Simulation summary

Q: What does HSE06 on r2SCAN geometries (VASP) give for Ga substituting for Cd at the I2 intrinsic stacking fault on (0001) in CdSe (cadmium selenide) (No. 186) (charge state +1) (remark: not checked against measurements; uncertain by about 0.01 eV from the potential step across the fault)?
A: The dopant segregation energy at the site closest to the fault plane, taken from the side of the polar fault with the lower dopant energy, negative values meaning segregation is favored is 0.022 eV and the minimum segregation energy over sites near the planar fault, for the side of the polar fault on which the defect has the lower energy, negative if bound to the fault is -0.005 eV.

Task: estimate the RPBE on r2SCAN geometries result for F on N's site at the coherent twin boundary through the cations on (111) in HfN (Fm-3m) (remark: not checked against measurements; the reference site may not be converged).
Answer: E_seg at the site nearest the fault plane, negative for binding -0.004 eV and segregation energy at the lowest-energy site near the fault (negative = bound) -0.015 eV

Q: What does PBEsol on r2SCAN geometries give for (0001) intrinsic stacking fault of type I2 with an F interstitial in Zr (No. 194) (remark: not checked against measurements)?
A: The segregation energy at the lowest-energy site in the fault (negative = bound) is -0.114 eV.

Task: estimate the RPBE on r2SCAN geometries result for Rh substituting for Os at the I2 intrinsic stacking fault on (0001) in Os (No. 194) (remark: not checked against measurements).
Answer: E_seg at the site nearest the fault plane, negative for binding -0.233 eV

Q: What does r²SCAN give for V on Si's site at the I3 (T2) stacking fault on (0001) in Si (P63/mmc) (charge +1) (remark: not checked against measurements; the charge may not stay on the guest; the cell has no gap, so the charge may not stay on the guest)?
A: The E_seg at the site nearest the fault plane, negative for binding is 0.039 eV and the segregation energy at the lowest-energy site near the fault (negative = bound) is 0.010 eV.

Task: estimate the PBEsol on r2SCAN geometries result for Mn substituting for Ta at the (0001) stacking fault in TaSi2 (tantalum silicide) (No. 180) (one half-crystal displaced by 1/6[2-1-10] relative to the other) (remark: not checked against measurements; this method finds another magnetic state).
Answer: E_seg at the site nearest the fault plane, negative for binding 0.297 eV and segregation energy at the lowest-energy site near the fault (negative = bound) -0.078 eV

Q: What does r2SCAN (VASP) give for copper interstitial at a coherent twin boundary (CTB) lying on (111) in BP (No. 216) (ortho-twin, in the +1 charge state) (remark: not checked against measurements; uncertain by about 0.005 eV from the potential step across the fault)?
A: The minimum segregation energy over sites in the planar fault, for the side of the polar fault on which the defect has the lower energy, negative if bound to the fault is 0.037 eV and the minimum segregation energy over sites near the planar fault, for the side of the polar fault on which the defect has the lower energy, negative if bound to the fault is -0.001 eV.

Task: estimate the r2SCAN (VASP) result for He_i at the (0001) single Shockley SF (3,1) in SiC (No. 186) (4H polytype, Zhdanov notation read towards the Si face, charge state 0) (remark: not checked against measurements).
Answer: segregation energy at the lowest site near the fault centre, negative if bound -0.009 eV

Q: What does r2SCAN+rVV10 on rescaled rev-vdW-DF2 geometries give for Ru in place of one Ni atom 1.4 Å below the Al-terminated NiAl(100) surface (remark: the same calculation in rev-vdW-DF2 missed its lab check on pure metals)?
A: The impurity segregation energy, E(this site) − E(same site type 4.3 Å deep) is -0.29 eV.

Q: What does r²SCAN give for O replacing Ge at the coherent twin interface with (111) twin plane in Ge (No. 227) (charge state 0) (remark: not checked against measurements)?
A: The E_seg at the site nearest the fault plane, negative for binding is -0.044 eV, the segregation energy at the lowest-energy site near the fault (negative = bound) is -0.084 eV and the change in fault energy per 1% of sites, estimated for a dilute random solid solution is -3.3 mJ/m².

Task: estimate the r²SCAN result for Ir substituting for Ti at the I2 intrinsic stacking fault on (0001) in Ti (No. 194) (remark: not checked against measurements; this method probably overstates the magnetism).
Answer: E_seg at the site nearest the fault plane, negative for binding -0.174 eV and segregation energy at the lowest-energy site near the fault (negative = bound) -0.232 eV

Q: What does r²SCAN give for substitutional Pd on the Pt site at the maximum of the generalized stacking fault energy (GSFE) curve for 1/6[11-2] slip on the (111) plane in Pt (No. 225) (remark: not checked against measurements)?
A: The E_seg at the site nearest the fault plane, negative for binding is -0.004 eV, the segregation energy at the lowest-energy site near the fault (negative = bound) is -0.015 eV and the change in fault energy per 1% of sites, estimated for a dilute random solid solution is -1.4 mJ/m².